First-principles data

AgCa₅ [C2/m], neutral point defect v(Ca) (12-fold site), calcium-rich, 36 atoms/cell
functional: DFT (PBEsol)
E_f: 0.98 eV

Al₃Cu₂Rh [P-3m1], neutral point defect Nᵢ, 36-atom simulation cell, with respect to the elemental phases
functional: PET-OMat-S (machine-learned potential)
E_f: 0.81 eV

ordered GaAs₀.₆₂₅Sb₀.₃₇₅ [Pmm2], neutral point defect v(Sb) (site 1 of 2), 32-atom simulation cell, with respect to the elemental phases
functional: r2SCAN+D3(BJ)
E_f: 3.06 eV

Al₃CuLa₂ [P6₃/mmc], neutral point defect v(Al), 36-atom simulation cell, with respect to the elemental phases
functional: DFT (r2SCAN)
E_f: 1.85 eV

Pt₂YGe₂ [P4/nmm], neutral point defect v(Ge) (5-fold site), 30-atom simulation cell, with respect to the elemental phases
functional: optB88-vdW
remark: doubtful: it includes the strain energy of another functional's geometry
E_f: 0.64 eV

ZrMgSi₂O₇ [C2], neutral point defect Cuᵢ, 33-atom simulation cell, with respect to the elemental phases
functional: hybrid DFT (HSE06)
remark: doubtful: it includes the strain energy of another functional's geometry
E_f: 4.17 eV

Ta₃Ba₄LiO₁₂ [Im-3m], neutral point defect v(Ta), 40-atom simulation cell, with respect to the elemental phases
functional: r2SCAN+D3(BJ)-ATM
E_f: 17.34 eV

Ti₂Mg₂SrO₇ [Imm2], neutral point defect v(O) (next to 2 Ti), 24-atom simulation cell, with respect to the elemental phases
functional: SevenNet-0 (machine-learned potential)
E_f: 5.93 eV

SbSe₂, neutral point defect Sb(Se) in a sheet, selenium-rich, 48 atoms/cell
functional: PET-OMAD-S (machine-learned potential)
E_f: 0.50 eV

PdSr₂Ba₆ [Fm-3m], neutral point defect Sr(Ba), 36-atom simulation cell, with respect to the elemental phases
functional: r2SCAN+D3(BJ)
remark: doubtful: it includes the strain energy of another functional's geometry
E_f: -0.01 eV

ordered MoS₀.₅Se₁.₅ [Pmm2], neutral point defect v(Mo) (site 4 of 4), 48-atom simulation cell, with respect to the elemental phases
functional: DFT-LDA
remark: doubtful: it includes the strain energy of another functional's geometry
E_f: 6.25 eV

HfTa5W6 [C2/m], neutral N interstitial, 24-atom cell, from the pure elements
functional: MACE-MPA-0 (machine-learned potential)
E_f: -1.85 eV